DFT results

At the r²SCAN level, Zr2Si2AsSe (P4mm) (spin-orbit: if heavy) shows a ρph(300 K) along the best-conducting direction (r2SCAN, SOC-corrected where applicable) of 18.58 micro-ohm cm, a resistivity anisotropy ρ_max/ρ_min (r2SCAN, with any spin-orbit correction) of 8.88, a phonon-limited resistivity at 77 K from the Ziman formula (r2SCAN, including any spin-orbit correction) of 2.85 micro-ohm cm, a d ln ρe-ph/dT at T = 300 K (r2SCAN, SOC-corrected where applicable) of 0.392 % per K, a Drude relaxation time at 300 K of 13.4 fs and a plasma energy ħω_p (r2SCAN) of 3.71 eV. At the r²SCAN level, ScZrN2 (R-3m) (spin-orbit: if heavy) shows a ρph(300 K) along the best-conducting direction (r2SCAN, SOC-corrected where applicable) of 12.97 micro-ohm cm, a resistivity anisotropy ρ_max/ρ_min (r2SCAN, with any spin-orbit correction) of 1.08, a phonon-limited resistivity at 77 K from the Ziman formula (r2SCAN, including any spin-orbit correction) of 0.72 micro-ohm cm, a phonon-limited TCR at 300 K of 0.476 % per K, a r2SCAN Drude scattering time τ of electrons at 300 K, including any SOC correction of 8.6 fs and a r²SCAN intraband plasma frequency with spin-orbit coupling correction, if any of 6.55 eV. According to r²SCAN, titanium silicide (Ti9Si7) (I-42m) (spin-orbit: if heavy) has a ρph(300 K) along the best-conducting direction (r2SCAN, SOC-corrected where applicable) of 28.34 micro-ohm cm, a resistivity anisotropy ρ_max/ρ_min (r2SCAN, with any spin-orbit correction) of 4.09, a phonon-limited resistivity at 77 K from the Ziman formula (r2SCAN, including any spin-orbit correction) of 5.48 micro-ohm cm, a d ln ρe-ph/dT at T = 300 K (r2SCAN, SOC-corrected where applicable) of 0.397 % per K, a r2SCAN Drude scattering time τ of electrons at 300 K, including any SOC correction of 20.3 fs and a r²SCAN intraband plasma frequency with spin-orbit coupling correction, if any of 2.06 eV. At the r²SCAN level, yttrium scandium titanium boride (YSc2Ti3B12) (P6/mmm) shows a ρph(300 K) along the best-conducting direction (r2SCAN, SOC-corrected where applicable) of 7.57 micro-ohm cm.